Computed values

Q: What does HSE06 give for Mg2 O3 Zn1 [I4/mmm] (-1.6% uniaxial strain along [001])?
A: The calculated lowest direct band-gap energy E_dir is 5.270 eV.

Q: What does r²SCAN+rVV10 give for Al2 Ga1 In1 O6 [P-3m1]?
A: The harmonic average of the effective mass of holes over crystal directions is 1.487 m_0.

Task: estimate the DD-RSH-CAM result for MgZnO2 [P4/nmm] (-2% biaxial strain in the (001) plane).
Answer: calculated band-gap energy 5.4 eV
Experimentally, Mg0.5Zn0.5O (alloy) has a band gap of 4.5 eV (film, metastable solid solution).

Task: estimate the rSCAN result for ordered Ca₀.₂₅Sr₀.₇₅S [P4/mmm].
Answer: harmonic average of the effective mass of holes over crystal directions 0.552 m_0

Task: estimate the HSE06 result for ZnSiSO2 [Pmc21] (at 4 GPa).
Answer: calculated band-gap energy 2.9 eV

Q: What does r²SCAN give for Au2 Os3 Ru1 Sc6 [I4mm]?
A: The D_calc is 10.70 g/cm^3, the mean nearest-neighbour (NN) spacing is 2.776 Å, the unit-cell parameter a is 4.627 Å, the lattice parameter c is 19.37 Å, the average distance d_avg from Ru to the 8 nearest atoms is 2.777 Å and the average distance d_avg from Os to the 8 nearest atoms is 2.776 Å.

Q: What does PET-OMAD-S (machine-learned potential) give for SrAgSi3 [I4mm]?
A: The lowest q = 0 optical phonon frequency ν_opt (minus sign if imaginary) is 95.87 cm⁻¹.

Q: What does GAM give for Ge1 Li2 Se2 Te1 [Imm2]?
A: The atomic volume is 28 A^3/atom.

Q: What does LDA give for Al1 O4 V1 [Cmcm]?
A: The ⟨ε_∞⟩ is 4.149 and the polarization-averaged long-wavelength refractive index is 2.037.

Task: estimate the r²SCAN result for Ga2 Mn1 Ni3 [P-3m1] (-0.75% biaxial strain in the (0001) plane).
Answer: lowest q = 0 optical phonon frequency ν_opt (minus sign if imaginary) 87.41 cm⁻¹

Q: What does HSE12s give for Pt3 Rh1 [Pmmm]?
A: The D(E) averaged from about 0.2 eV below to about 0.2 eV above E_F is 1.301 states/eV per atom and the average Fermi velocity is 3.697 10⁵ m/s.

Task: estimate the HSE06 result for Ba1 Cr1 O6 Sr1 Ta1 [F-43m] (at 4 GPa) (remark: not the ground state).
Answer: largest atomic spin magnetic moment 2.559 μ_B